Compound, Symmetry, Case, Theory, Remark, Result
individual Cu adatom on the bare Ta-terminated (0001) face of θ-phase TaN, -, -, r²SCAN+rVV10, this method missed its lab check on metal adatoms; the program warned about an electronic state; the slab's magnetism may be an artefact, adsorption energy relative to the free atom (negative = bound) -4.173 eV
rutile SnO2, P42/mnm, "N on O's site next to Nb on Sn's site, charge 0, atom: Sn with 5 O at 2.05 to 2.08 Å and 1 N at 2.08 Å, 2.1 Å from the defect", PBEsol ΔSCF on r²SCAN geometries, "such values missed their lab check, which had only other elements", binding-energy shift of the Sn 3d photoemission peak from its position in the defect-free material -0.20 eV
"Br_Al in RuAl(110) (Al/Ru-terminated, site depth 4.2 Å)", -, -, RPBE on rescaled rev-vdW-DF2 geometries, the same calculation in rev-vdW-DF2 missed its lab check on pure metals, "substitution energy ΔE_sub (Br source: HBr gas minus 0.5 H2, Al sink: solid Al) 5.02 eV"
ZrCl4 adsorbed on bare NiAl(110), -, "coverage 1.08 per nm², intact", r²SCAN+rVV10, this method missed its lab check, adsorption energy (negative if bound) -1.73 eV